Simulation summary

[SCAN] Li2 Mg1 S4 Si1 (I-42m): calculated smallest direct gap = 3.836 eV
[hybrid DFT (HSE06)] Ca1 Cr1 H6 (R-3): density of states within about 0.2 eV of the Fermi level = 0.099 states/eV per atom, spin polarisation near the Fermi level = -5.93 %, largest spin moment on one atom = 2.341 μB
[DFT-LDA] Cd1 Hg1 S3 Zn1 (P3m1): formation energy = -0.57 eV per atom
[vdW-DF-cx] Al4 Cr1 (I4/m), antiferromagnetic order between adjacent (001) planes: density of states within about 0.4 eV of the Fermi level = 0.526 states/eV per atom, largest spin moment on one atom = 0.740 μB
[DFT (r2SCAN)] PtCd8 (I4/mmm): density of states within about 0.2 eV of the Fermi level = 0.328 states/eV per atom
[DFT (PBEsol)] Ba6 S1 Se3 Te2 (C2/m): calculated smallest direct gap = 1.618 eV
[DFT (r2SCAN)] Nb1 Te1 (P6_3/mmc), +2% equibiaxial strain in (11-20): calculated band gap = 0.00 eV
[HSE12s] In1 Rh1 Ta4 (I422): density of states within about 0.2 eV of the Fermi level = 0.756 states/eV per atom